amorphous SiBCN with 8 at.% H (Si28B24N54C8H10 model), reaction B-N + H2O → B-OH + H-N of one molecule with one B-N bond, site: one bond selected for low TS energy, length: 1.45 Å, attacked B neighbours: 3 N, leaving N neighbours: 1 H + 2 B, angles to the bond at N: 104°, 118° / transition-state theory on r2SCAN+rVV10 (remark: not checked against measurements; the glass is a bond-switching model; other bonds change too; this glass's gap and easiest reactions may be those of defects; includes the molecule's move from another atom, where it may react more easily; the attacked bond doesn't fully break; no tunnelling or back reaction) / log10 of the first-order rate constant in s⁻¹ at 400 °C for a molecule adjacent to the bond: 8.3 / log10 of the first-order rate constant in s⁻¹ at 900 °C for a molecule adjacent to the bond: 10.6
the gas-phase dissociative electron attachment e⁻ + TaCl4(OMe) → TaCl3(OMe)⁻ + Cl / PBE0-D3(BJ)//ωB97X-D3(BJ) (remark: not checked against measurements) / 0 K thermochemical limit for the reaction: 2.49 eV
non-crystalline SiO2 with 4.1 surface OH groups per square nanometer, reaction O-[C3H9Si]* + HfCp(OMe)3 → O-Hf(C5H5)(OMe)2* + [C3H9Si]OMe (HfCp(OMe)3 = (cyclopentadienyl)trimethoxohafnium) at a full inhibitor layer of (dimethylamino)trimethylsilane (bound by SiMe3(NMe2) + H* → SiC3H9* + C2H7N; 2.8 per nm²), surface cell area 1.45 nm², p = 10 Pa / transition-state theory on r2SCAN+rVV10 (remark: not checked against measurements; one patch of a glass that a learned potential made; the slab has a lower form; with estimated vibrations) / log10 of the frequency factor for reaction of the adsorbed molecule in s⁻¹ at 250 °C: 7.3 / log k (base 10, k in s⁻¹) for the surface reaction from the adsorbed state at 250 °C: -7.3
amorphous WO3 slab with a surface OH density of 4.1 per nm², modeling the native oxide on tungsten, MoO2Cl2 adsorbed on a full inhibitor layer of ethanol (bound by EtOH + OH* → C2H5O* + H2O; 3.4 per nm²), simulation cell cross-section 1.46 nm² / r2SCAN+rVV10 (remark: one patch of a glass that a learned potential made) / nearest-neighbor distance from the molecule's Mo to surface O: 2.38 Å / height of the precursor Mo atom above the topmost heavy atom of the undisturbed layer: 0.2 Å / Bader net charge of the adsorbate: -0.04 e
the gas-phase reaction Y(SMe)3 → Y(SMe)2 + SMe / r2SCAN-D4//PBE0-D3(BJ) (remark: not checked against measurements) / bond dissociation energy at 298 K (as an enthalpy): 366.7 kJ mol⁻¹
single Ru-for-Si substitution in the terminating Si plane of PtSi(011), axis convention b < a < c, Ru relaxes away from the substitutional site / BEEF-vdW on rescaled rev-vdW-DF2 geometries (remark: the same calculation in rev-vdW-DF2 missed its lab check on pure metals) / reaction energy ΔE for host + Ru(s) → Ru-substituted host + Si(s): 1.99 eV / E_seg (vs. equivalent site 5.1 Å deep, negative when this site is preferred): -0.33 eV
Mo(110) with adsorbed CH3OH / detailed balance with unit sticking on rev-vdW-DF2 (remark: this method missed its lab check on binding energies) / log10 k_des (s⁻¹) at 200 °C: 7.7 / log10 k_des (s⁻¹) at 300 °C: 9.1 / log10 k_des (s⁻¹) at 400 °C: 10.0
Hf/N-terminated HfN(100) with adsorbed CH2N / rev-vdW-DF2 (remark: this method missed its lab check; the program warned about an electronic state) / formation energy (gas-phase references: CH4, NH3, H2): 1.14 eV
the gas-phase reaction HfCl4 + cyclo[OSiH2OSiH2OSiH2] → Hf(OSiH2OSiH2OSiH2Cl)Cl3, second reactant: a molecular model of a siloxane ring of three Si; surface modeled: silica / transition-state theory with Eckart tunneling on r2SCAN-D4//ωB97X-D3(BJ) (remark: not checked against measurements) / decadic logarithm of the reaction rate constant in cm³ per molecule per second at 100 °C in the high-pressure limit: -21.3 / decadic logarithm of the reaction rate constant in cm³ per molecule per second at 200 °C in the high-pressure limit: -19.8 / decadic logarithm of the reaction rate constant in cm³ per molecule per second at 300 °C in the high-pressure limit: -18.8 / decadic logarithm of the reaction rate constant in cm³ per molecule per second at 400 °C in the high-pressure limit: -18.0
Y/Nb co-substituted Pca2₁ ZrO2 (Y on 3.12% of cation sites, Nb on 3.12% of cation sites), σ = 0, one Zr30YNbO64 SQS supercell, coherent polarization reversal with polar/spacer layer exchange / r2SCAN+rVV10 (remark: not checked against measurements; the band's highest image may be no saddle; another path to the same state is lower) / polarisation switching barrier: 103.6 meV per formula unit
substrate-free film comprising 5 (111) cation planes of the cubic ZrO2 crystal (P-43m), at +3% biaxial strain, bare, held to its symmetry / r2SCAN on r2SCAN+rVV10 geometries (remark: not checked against measurements) / E_rel of the parent bulk at equal strain (ref. unstrained bulk m-phase, P21/c): 152.9 meV per cation
monoclinic hafnium oxide [P2_1/c], point defect W_Hf / DFT-HSE06 (remark: a further charge may be stable) / highest stable charge state: 2 e
otherwise H-saturated Si(001)(2×1), reaction SiCl4(g) → SiCl3* + Cl* (dissociative adsorption; SiCl3 goes to the Ge atom and Cl to the Si atom) at neighbouring atoms of two dimers in one row (bare Si and bare Ge), periodic surface cell, 2.36 nm² / r2SCAN+rVV10 / product-state bond length of the newly formed Si–Ge bond: 2.37 Å / product-state bond length of the newly formed Cl–Si bond: 2.08 Å
elementary step CCN* + * → C2* + N* on Rh(211) / harmonic transition-state theory on optB88-vdW//rev-vdW-DF2 (remark: the same calculation in rev-vdW-DF2 missed its lab check on barriers) / log10 of the rate constant of the forward reaction in s⁻¹ at 200 °C: -4.2 / log10 of the rate constant of the forward reaction in s⁻¹ at 300 °C: -1.2 / log10 of the rate constant of the forward reaction in s⁻¹ at 400 °C: 0.9 / log10 k_b (s⁻¹ per site, unit coverages) at 300 °C: -5.5
ordered Ga0.125Al0.875N [Cm], point defect Zr_Al, ordered compound, not a random alloy, Wyckoff site 4b, 4 × N at d_avg = 1.89 Å / DD-RSH-CAM / nearest-neighbour Zr–N distance, charge state -2: 2.02 Å / displacement of Zr from the lattice site in charge state -2: 0.42 Å
O-deficient, Co-doped monoclinic ZrO2 (P21/c), 3.12% of cation sites holding Co and 1.56% of O sites empty for charge neutrality, fully relaxed, single Zr31CoO63 SQS / HSE06 on r2SCAN+rVV10 geometries (remark: not checked against measurements) / E − E_Pca2_1: -63.9 meV per formula unit
amorphous In-Ga-Zn oxide (In:Ga:Zn = 2:2:1), Ga atom (bonded to 4 O; 2.91 Å from the defect) at interstitial H (charge -1; as a hydroxyl; nearest metals Ga at 2.4 Å, Zn at 2.6 Å, Zn at 2.6 Å, In at 2.8 Å and Ga at 2.9 Å) / DFT-r2SCAN (remark: such values missed their lab check; a learned potential made the glass; it may ionize in a larger cell; metals trap two of the electrons, and in HSE06 such forms are almost never as stable as charge +1) / ⁷¹Ga quadrupole coupling constant (C_Q): 3.3 MHz / η_Q: 0.79
amorphous Al2O3 on amorphous In3GaZn2O8, O atom (bonded to 1 H at 0.98 Å, 1 Al at 2.01 Å and 1 In at 2.12 Å; bonded to the added H; 0.7 Å into the amorphous In3GaZn2O8 from the interface) at an O vacancy with added 2 H (charge +2; 2.0 Å into the amorphous In3GaZn2O8 from the interface) in a stack / PBEsol ΔSCF on HSE06 geometries (remark: atoms' shifts narrowly missed their lab check; one small model of the interface; includes a wider rearrangement of the stack; the passivant doesn't stay bonded at the defect) / defect-induced shift in the O 1s binding energy of the same atom: 1.72 eV / initial-state contribution to the O 1s core-level shift relative to the same atom without the defect: 1.32 eV / core-hole screening contribution to the O 1s shift with respect to the same atom in the absence of the defect: 0.40 eV
amorphous InGaZnO4 with a low mass density of 4.75 g cm⁻³, O atom (bonded to 3 In; 2.96 Å from the defect) at interstitial H (charge -1; as a hydroxyl; nearest metals Zn at 2.3 Å, In at 2.6 Å, In at 2.7 Å, In at 2.8 Å and Ga at 2.9 Å) / DFT-r2SCAN (remark: such values missed their lab check; a learned potential made the glass; metals trap two of the electrons, and in HSE06 such forms are almost never as stable as charge +1; includes a lasting rearrangement of the glass) / ¹⁷O quadrupolar coupling constant C_Q: 5.17 MHz / η_Q: 0.64
HfI4/Cu2O(111), clean surface, intact molecule, surface coverage 0.81 nm^-2 / ωB97M-V//r2SCAN+rVV10 (remark: not checked against measurements; partly dissociated, with a bond stretched by over 18%; the surface is metastable, as it has a lower form; at best metastable, as a reacted form is lower in r2SCAN+rVV10; a bond of the surface opens) / E_ads (negative for stable adsorption): -4.78 eV
Ni/Si-terminated NiSi(111) with adsorbed CH3CH(CH3)NC(CH2)NC(CH3)CH3 / rev-vdW-DF2 / d_min(C–Si), adsorbate C to surface Si: 1.99 Å / d_min(N–Si), adsorbate N to surface Si: 1.89 Å / d_min(N–Ni), adsorbate N to surface Ni: 2.08 Å / d_max(C-C) within the adsorbate: 1.54 Å / maximum C-N bond length within the adsorbate: 1.53 Å
AuAl2 [Fm-3m], neutral Al vacancy, removed Al referred to the pure element / RPBE on rescaled r2SCAN geometries (remark: not checked against measurements) / defect formation energy: 1.50 eV
antipolar orthorhombic (Pbca) ZrO2 with Al on 6.25% of the cation sites and compensating vacancies on 1.56% of the O sites, clamped to the polar phase's (001) plane at -3% biaxial strain, in its own lowest orientation, one quasi-random Zr30Al2O63 cell / r2SCAN+rVV10 / mean net Bader charge of Al: 2.59 e / mean net Bader charge of Zr: 2.68 e / mean net Bader charge of O: -1.36 e
non-crystalline In–Ga–Zn oxide with [In]:[Ga]:[Zn] = 2:1:1, O atom (bonded to 2 In and 1 Ga at 1.81 to 2.16 Å), quenched, defect-free, sample ID 6 / HSE06 on r2SCAN geometries (remark: such values missed their lab check; a learned potential made the glass) / ¹⁷O quadrupolar coupling constant C_Q: 3.12 MHz